{"compound": "SrNi2Si2N", "space_group": "Fmmm", "method": "HSE", "V/N [Å^3/atom]": 14.3}
{"compound": "TaCrC", "space_group": "P3m1", "system": "+0.75% biaxial strain in the (11-20) plane", "method": "GGA-PBEsol", "V/N [Å^3/atom]": 11.7}
{"compound": "Rb2P2SO5", "space_group": "Imm2", "method": "GGA-PBEsol", "V/N [Å^3/atom]": 20.7}
{"compound": "AgPtPd2", "space_group": "P4/mmm", "method": "PET-OMAD-S (machine-learned potential)", "V/N [Å^3/atom]": 15.1}